r2SCAN predicts that the O-O pair (Oᵢ–Oᵢ) in InGaZnO₄ (space group P2/m) (row-ordered Ga/Zn, charge state -2, at the O site coordinated by 2 Ga (1.89–1.90 Å) and 2 Zn (1.99–2.34 Å)) has a q_Bader(O) for one atom 2.7 Å from the defect center of -1.30 e, a q_Bader(Zn) for one atom 2.7 Å from the defect center of 1.37 e, a q_Bader(O) for one atom 2.9 Å from the defect center of -1.31 e, an avg. Bader charge (2 O sites, 3.0 Å from defect center) of -1.29 e, a q_Bader(Zn) for one atom 3.0 Å from the defect center of 1.35 e and a q_Bader(O) for one atom 3.1 Å from the defect center of -1.31 e.
r²SCAN on r²SCAN+rVV10 geometries gives an O atom (in C2F3O2; bonded to C, and to Al of the surface) of reacted CF3COOH (split into C2F3O2 (on Al) and H (on O)) on amorphous Al2O3 with 7.2 OH per nm² (coverage 0.90 per nm²) (remark: one small patch, and a learned potential made the glass; the surface is metastable, as it has a lower form; other products may be lower) a Bader charge on O in the ground state of -1.31 e, a q_Bader(O) with the core hole (hole charge included) of -0.75 e and an adsorbate Bader electron gain in the core-hole state (overstates charge transfer) of 0.11.
r²SCAN on r²SCAN+rVV10 geometries predicts that an O atom (bonded to H and C) of intact adsorbed acetic acid on bare (110) face of NiAl (coverage = 1.08/nm2) (remark: at best metastable, as a reacted form is lower) has a Bader charge on O in the ground state of -1.24 e, a q_Bader(O) with the core hole (hole charge included) of -0.79 e and an adsorbate Bader electron gain in the core-hole state (overstates charge transfer) of 0.72.
r²SCAN on r²SCAN+rVV10 geometries gives an O atom (bonded to H and C) of intact adsorbed hexafluoroacetylacetone (enol) on clean Si(100)-p(2×2) surface with asymmetric dimers (coverage = 0.85/nm2) a Bader charge on O in the ground state of -1.16 e, a q_Bader(O) with the core hole (hole charge included) of -0.72 e and an adsorbate Bader electron gain in the core-hole state (overstates charge transfer) of 0.23.
r2SCAN predicts that the vacancy-Al pair (v_O–Al_Si) in α-quartz SiO₂ (space group P3₂21) (charge -1, atom: O with 1 Si at 1.58 Å and 1 Al at 1.74 Å, 1.7 Å from the defect) has a ground-state Bader charge of O of -1.61 e and a Δq_Bader(O) relative to the pristine bulk of 0.01 e.
r²SCAN on r²SCAN+rVV10 geometries gives a surface O atom (bonded to 2 Zr, and to Hf of the adsorbate; 0.1 Å above the adsorbate-free surface's top heavy atom) beside intact adsorbed Hf(NMe2)4 on pristine (1̄11) facet of m-ZrO₂ (coverage = 0.75/nm2) a Bader charge on O in the ground state of -1.31 e and a q_Bader(O) with the core hole (hole charge included) of -0.81 e.
r2SCAN gives the F-Al pair (Fᵢ–Al_Hf) in baddeleyite-type HfO₂ (q = -2, 3-fold coordinated O site, host O–Hf bond lengths 2.04–2.14 Å) a Bader charge of one O atom 3.7 Å from the defect center (higher value of the 2 types at that distance) of -1.39 e, a q_Bader(Hf) for one atom 3.8 Å from the defect center of 2.65 e and a q_Bader(O) for one atom 3.9 Å from the defect center of -1.37 e.
r2SCAN gives N at the O position (N_O) in HfZrO₄ (space group Pc) (polar orthorhombic phase, Hf and Zr in alternate (001) planes, charge +3, on the O site with 2 Zr at 2.04 to 2.16 Å and 1 Hf at 2.13 Å, atom: O with 1 N at 1.45 Å, 2 Hf at 2.13 to 2.22 Å and 1 Zr at 2.58 Å, 1.4 Å from the defect) a ground-state Bader charge of O of -0.88 e and a Δq_Bader(O) relative to the pristine bulk of 0.44 e.
r2SCAN gives interstitial H (Hᵢ) in anatase TiO₂ (space group I4₁/amd) (net charge +1 e) an avg. Bader charge (2 O sites, 2.9 Å from defect center) of -1.17 e, a q_Bader(O) for one atom 3.0 Å from the defect center of -1.17 e, an avg. Bader charge (2 Ti sites, 3.2 Å from defect center) of 2.33 e, an avg. Bader charge (2 O sites, 3.2 Å from defect center) of -1.16 e, a q_Bader(O) for one atom 3.7 Å from the defect center of -1.16 e and an avg. Bader charge (2 O sites, 4.0 Å from defect center) of -1.15 e.
r2SCAN predicts that an added oxygen atom in amorphous Ti₄₂Si₈N₅₀ (single supercell, lowest-energy position, d(Ti) = 1.97, 2.01, 2.14, 2.20 Å) (remark: a learned potential made the glass) has an AIM charge of O of -1.29 e, a rough estimate of the partial volume of oxygen of 0.4 Å³ and a maximum atomic displacement in the host (occurring for Ti) of 0.26 Å.
r2SCAN predicts that an O atom (bonded to 1 Si at 1.62 Å and 2 Pt at 2.13 to 2.14 Å; 1.5 Å outside the electrode's outer plane) in a stack of pair of Pt(111) electrodes separated by amorphous SiO₂ (remark: one small model of the interface; the stack has a lower, rebuilt form) has a Bader charge on O in the ground state of -1.33 e.
r²SCAN on r²SCAN+rVV10 geometries gives an O atom (in CO; bonded to C, and to 2 Mo of the surface; one of 2 alike) of the adsorbed product of the step Co(C5H5)(CO)* → Co(C5H5)* + CO* (earlier: CoCp(CO)2 dissociates at its bond to CO) on bare Mo(110) (coverage 0.89 per nm²) (remark: the product may have lower forms) a Bader charge on O in the ground state of -1.20 e, a q_Bader(O) with the core hole (hole charge included) of -0.79 e, an adsorbate Bader electron gain in the core-hole state (overstates charge transfer) of 0.87 and an initial-state O 1s CLS range over like atoms (max − min) of 0.07 eV.
r2SCAN gives a missing Si atom (v_Si) in Si₂N₂O (space group Cmc2₁) (charge 0, atom: O with 1 Si at 1.56 Å, 2.5 Å from the defect) (remark: the vacancy's electrons may be shared out unevenly) a ground-state Bader charge of O of -1.52 e and a Δq_Bader(O) relative to the pristine bulk of 0.12 e.
r²SCAN on r²SCAN+rVV10 geometries predicts that an O atom (bonded to C, and to Rh of the surface) of intact adsorbed EtCOOH on bare (111)-oriented rhodium surface (coverage = 1.01/nm2) has a Bader charge on O in the ground state of -1.17 e, a q_Bader(O) with the core hole (hole charge included) of -0.73 e and an adsorbate Bader electron gain in the core-hole state (overstates charge transfer) of 0.55.
r²SCAN on r²SCAN+rVV10 geometries gives an O atom (in O2; bonded to O, and to As of the surface) of reacted O3 (split into O2 (on As and Ga) and O (on Ga)) on bare GaAs(110) (coverage 0.74 per nm²) (remark: other products may be lower; less sure, as electrons probably drifted into a level that the hole pulls down) a q_Bader(O) with the core hole (hole charge included) of -0.36 e and an adsorbate Bader electron gain in the core-hole state (overstates charge transfer) of 0.77.
r²SCAN on r²SCAN+rVV10 geometries predicts that a surface O atom (bonded to H, and to Si of the adsorbate; 2.1 Å above the adsorbate-free surface's top heavy atom) beside reacted SiH3 (split into Si (on Ir and O), OH (with O from the slab, with no bond to the surface) and 2 × H (on Ir)) on Ir(111) with one fcc-bound O atom per four top-layer Ir atoms (2×2 periodicity) (coverage = 0.98/nm2) (remark: other products may be lower) has a Bader charge on O in the ground state of -1.44 e and a q_Bader(O) with the core hole (hole charge included) of -0.89 e.
r2SCAN predicts that an O atom (bonded to 3 Al at 1.77 to 1.87 Å; 4.7 Å into the amorphous Al2O3 from the electrode's outer plane) in a stack of Mo(110)/a-Al₂O₃/Mo(110) stack with 6.2 extra O atoms per nm² (remark: one small model of the interface; the stack has a lower, rebuilt form) has a Bader charge on O in the ground state of -1.72 e and an occupancy gain of the atom carrying the core hole (states within about ±1 eV of EF) of 0.00.
r2SCAN predicts that the H-O pair (Hᵢ–O_N) in w-AlN (charge 0, atom: O with 4 Al at 1.86 to 2.02 Å, part of the defect) has a ground-state Bader charge of O of -1.73 e.
r²SCAN on r²SCAN+rVV10 geometries predicts that a surface O atom (bonded to 4 La; 2.4 Å below the surface's top heavy atom; one of 5 alike) of hydroxylated h-La₂O₃(0001) with 10.0 OH nm⁻² (remark: one of several forms of this termination; the surface is metastable, as it has a lower form) has a Bader charge on O in the ground state of -1.36 e and an initial-state O 1s CLS range over like atoms (max − min) of 0.25 eV.
r²SCAN on r²SCAN+rVV10 geometries predicts that an O atom (bonded to C, and to Ru of the surface; O-C 1.18 Å, O-surface Ru 2.39 Å) of intact adsorbed W(CO)6 on bare (110) face of RuAl (coverage = 1.00/nm2) (remark: at best metastable, as a reacted form is lower) has a Bader charge on O in the ground state of -1.19 e, a q_Bader(O) with the core hole (hole charge included) of -0.77 e and an adsorbate Bader electron gain in the core-hole state (overstates charge transfer) of 0.81.
r2SCAN predicts that F on O's site next to a vacancy of Zn in wurtzite ZnO (space group P63mc) (charge -1, atom: O with 3 Zn at 1.88 to 1.89 Å, 2.1 Å from the defect) has a ground-state Bader charge of O of -1.24 e and a Δq_Bader(O) relative to the pristine bulk of 0.03 e.
r²SCAN on r²SCAN+rVV10 geometries predicts that an O atom (bonded to Ru, and to 2 Ru of the surface; one of 2 alike) of intact adsorbed RuO4 on bare (0001)-oriented ruthenium surface (coverage = 0.99/nm2) (remark: partly dissociated, with a bond stretched by over 18%; at best metastable, as a reacted form is lower) has a Bader charge on O in the ground state of -0.86 e, a q_Bader(O) with the core hole (hole charge included) of -0.66 e and an adsorbate Bader electron gain in the core-hole state (overstates charge transfer) of 0.85.
r²SCAN on r²SCAN+rVV10 geometries gives an O atom (in C6MoO6; bonded to C, and to Si of the surface) of reacted Mo(CO)6 (turned into C6H2MoNO6 (with NH2 from the slab, on Si)) on a-Si₃N₄ with 4.3 NH₂ sites and 4.3 NH sites per nm² of surface (coverage = 0.86/nm2) (remark: one small patch, and a learned potential made the glass; the surface is metastable, as it has a lower form; other products may be lower) a Bader charge on O in the ground state of -1.44 e, a q_Bader(O) with the core hole (hole charge included) of -0.85 e and an adsorbate Bader electron gain in the core-hole state (overstates charge transfer) of 0.23.
r2SCAN predicts that a missing O atom (v_O) in tetragonal SrTiO₃ (charge +2, on the O site with 2 Ti at 1.96 Å and 4 Sr at 2.76 Å, atom: O with 2 Ti at 1.93 to 2.00 Å and 4 Sr at 2.67 to 2.98 Å, 2.6 Å from the defect) has a ground-state Bader charge of O of -1.31 e and a Δq_Bader(O) relative to the pristine bulk of 0.00 e.